First-principles data

At the r2SCAN meta-GGA level, La$_2$Ga$_2$Sb [R$\bar{3}$m, No. 166] shows an elastic shear modulus of 43 GPa and a Young modulus of 104 GPa.

At the r2SCAN+rVV10 level, Cs$_2$NaInCl$_6$ [Fm$\bar{3}$m, No. 225] shows a magnetic moment of 0.00 μB/atom.